Computed values

Calculations on Cd2SeTe (R3m) with SCAN (remark: doubtful: it includes the strain energy of another functional's geometry) yield an energy relative to the P3m1 structure of -0.64 meV/atom. Calculations on BGaN3Sb (P3m1) with rev-vdW-DF2 yield a formation energy of 0.3 eV per atom. With DFT (PBE), we obtain for Mg3Te4Zn (P-43m) ((111) biaxial strain, ε = +2%) a mean electron effective mass of 0.15 electron masses. Calculations on AlCl4Cu (P2/m) (+2.4% [100] uniaxial strain) with PBE+D4 (remark: doubtful) yield a hole mass (harmonic mean over directions) of 4.570 m_e. With r2SCAN+SOC, we obtain for a two-dimensional (2D) nanosheet of InS3Sc (remark: doubtful) an ionization potential of 7.1 eV. Calculations on Sc5RuN6 (P-3m1) with DFT (PBEsol) yield a volume of 11 Å³ per atom. Calculations on HfO8V3 (P2/m) with DFT (PBE) (remark: doubtful) yield a largest spin moment on one atom of 1.208 μB. Calculations on GaAl3PAs3 (Cm) with PET-MAD-S 1.6 (machine-learned potential) yield a volume of 22 Å³ per atom. Calculations on Mg14SnSb (Amm2) (+2.4% biaxial strain in the (001) plane) with DFT (PBEsol) yield a volume of 23 Å³ per atom. With r2SCAN+D3(BJ), we obtain for Mo3Se8W (P-6m2) (+0.5% [1-100] uniaxial strain) a calculated smallest direct gap of 1.437 eV. Calculations on C2Mo3N2Nb (P3m1) with DFT (PBE) yield an elastic constant C33 of 742.5 GPa, an elastic constant C44 of 231.3 GPa, a Poisson's ratio (Hill average) of 0.227, a longitudinal speed of sound in a polycrystal of 8.534 km/s, a transverse speed of sound in a polycrystal of 5.069 km/s and an elastic Debye temperature of 763.0 K. Calculations on GeO8Si3 (Cmmm) ((001) biaxial strain, ε = -1.5%) with PET-MAD-S 1.6 (machine-learned potential) yield an energy relative to the unstrained cell of 5.864 meV/atom and a mean in-plane stress, positive in tension of -7.926 GPa. With DFT (PBE), we obtain for Lu2AsPO8 (I-4m2) a mean electron effective mass of 0.60 electron masses. Calculations on MgN2Si (R3m) (+3% biaxial strain parallel to (0001), zero out-of-plane strain) with rSCAN (remark: doubtful) yield a hole mass (harmonic mean over directions) of 0.940 m_e. With DFT (PBE), we obtain for C7Ta3Ti2V2 (R-3m) a density of states within about 0.4 eV of the Fermi level of 0.352 states/eV per atom. With LAK, we obtain for Al3Ti (Pmm2) (remark: doubtful: it includes the strain energy of another functional's geometry) an energy relative to the C2/m structure of -102.0 meV/atom.